Calculated properties

Formula & Symmetry & Method & Result \\
\hline
Fr2HgPo2 & C2/m & r2SCAN+rVV10 & first-neighbor distance r(Hg–Po) 2.71 Å; first-neighbor distance r(Fr–Po) 4.02 Å \\
MgNi5Ga2 & I4/mmm & r2SCAN & first-neighbor distance r(Ni–Ga) 2.41 Å; first-neighbor distance r(Mg–Ni) 2.51 Å; shortest Ni–Ni bond length 2.51 Å \\
tetragonal RhPd$_2$Ag & P4/mmm & r2SCAN & first-neighbor distance r(Rh–Pd) 2.72 Å; shortest Ag–Ag bond length 2.78 Å \\
CaLaPd5Ga2 & P4/mmm & r2SCAN & first-neighbor distance r(Pd–Ga) 2.48 Å; first-neighbor distance r(La–Pd) 3.00 Å; first-neighbor distance r(Ca–Ga) 3.26 Å \\
monoclinic BaSb$_2$As & C2/m & r2SCAN+rVV10 & shortest As–As bond length 2.49 Å; first-neighbor distance r(Sb–As) 2.67 Å; first-neighbor distance r(Ba–Sb) 3.47 Å \\
cubic MgNi$_4$In & F$\bar{4}$3m & r2SCAN & shortest Ni–Ni bond length 2.40 Å; first-neighbor distance r(Mg–Ni) 2.82 Å; first-neighbor distance r(Ni–In) 2.82 Å \\
orthorhombic SrPtZn$_2$Sn & Imm2 & r2SCAN & first-neighbor distance r(Pt–Zn) 2.50 Å; first-neighbor distance r(Pt–Sn) 2.67 Å; first-neighbor distance r(Sr–Zn) 3.36 Å \\
TbZrSb & I4/mmm & r2SCAN+rVV10 & shortest Zr–Zr bond length 3.01 Å; first-neighbor distance r(Zr–Sb) 3.06 Å; first-neighbor distance r(Tb–Sb) 3.10 Å \\
tetragonal Ca$_2$Cu$_3$ZnGe$_4$ & P$\bar{4}$m2 & r2SCAN & first-neighbor distance r(Cu–Ge) 2.39 Å; first-neighbor distance r(Zn–Ge) 2.51 Å; first-neighbor distance r(Ca–Ge) 3.12 Å \\
rhombohedral BiCuS$_2$ & R$\bar{3}$m & r2SCAN+rVV10 & first-neighbor distance r(Cu–S) 2.10 Å; first-neighbor distance r(Bi–S) 2.82 Å \\
K4CaPu3O8 & R-3m & r2SCAN+U & first-neighbor distance r(Pu–O) 2.33 Å; first-neighbor distance r(Ca–O) 2.43 Å; first-neighbor distance r(K–O) 2.76 Å \\
BaPd2Ga3 & Cmcm & r2SCAN & first-neighbor distance r(Pd–Ga) 2.54 Å; shortest Ga–Ga bond length 2.62 Å; first-neighbor distance r(Ba–Ga) 3.40 Å \\
monoclinic Ni$_2$Rh$_6$Ga & C2/c & r2SCAN & first-neighbor distance r(Ni–Rh) 2.60 Å; first-neighbor distance r(Rh–Ga) 2.64 Å \\
monoclinic Ag$_3$Cl$_4$F & Cc & r2SCAN+rVV10 & first-neighbor distance r(Ag–F) 2.19 Å; first-neighbor distance r(Ag–Cl) 2.40 Å \\
K4MnNp3O12 & Im-3m & r2SCAN & first-neighbor distance r(Np–O) 1.97 Å; first-neighbor distance r(Mn–O) 2.24 Å; first-neighbor distance r(K–O) 2.97 Å \\
rhombohedral Mg$_2$AgZn$_3$ & R$\bar{3}$m & r2SCAN & shortest Zn–Zn bond length 2.58 Å; first-neighbor distance r(Ag–Zn) 2.63 Å; first-neighbor distance r(Mg–Ag) 3.03 Å \\
triclinic C$_{13}$H$_5$ClO$_9$Ru$_3$ & P$\bar{1}$ & r2SCAN+rVV10 & first-neighbor distance r(H–C) 1.08 Å; first-neighbor distance r(C–O) 1.14 Å; shortest C–C bond length 1.38 Å; first-neighbor distance r(Ru–C) 1.84 Å; first-neighbor distance r(Ru–Cl) 2.45 Å \\
rhombohedral Cu$_3$Ti$_3$NbO$_{12}$ & R$\bar{3}$ & r2SCAN & first-neighbor distance r(Cu–O) 1.90 Å; first-neighbor distance r(Ti–O) 1.96 Å; first-neighbor distance r(Nb–O) 1.98 Å \\
orthorhombic Ca$_2$Cu$_2$Sn & Immm & r2SCAN & shortest Cu–Cu bond length 2.46 Å; first-neighbor distance r(Cu–Sn) 2.73 Å; first-neighbor distance r(Ca–Cu) 3.06 Å \\
C26H32Cl2MnN4O2 & P-1 & r2SCAN+rVV10 & first-neighbor distance r(H–O) 0.98 Å; first-neighbor distance r(N–H) 1.01 Å; first-neighbor distance r(H–C) 1.08 Å; shortest C–C bond length 1.39 Å; first-neighbor distance r(H–Cl) 2.12 Å; first-neighbor distance r(Mn–O) 2.16 Å \\
trigonal Y$_2$Rh$_3$In & P$\bar{3}$m1 & r2SCAN & first-neighbor distance r(Y–Rh) 2.79 Å; first-neighbor distance r(Rh–In) 2.81 Å \\
orthorhombic ScPd$_2$Zn$_{10}$ & Fmmm & r2SCAN & shortest Zn–Zn bond length 2.54 Å; first-neighbor distance r(Pd–Zn) 2.56 Å; first-neighbor distance r(Sc–Zn) 3.00 Å \\
orthorhombic MnFeZn$_2$ & Cmmm & r2SCAN & first-neighbor distance r(Mn–Fe) 2.62 Å; shortest Zn–Zn bond length 2.62 Å \\
tetragonal Nb$_2$ZnIn & P4/mmm & r2SCAN & shortest Nb–Nb bond length 2.83 Å; first-neighbor distance r(Zn–In) 2.83 Å \\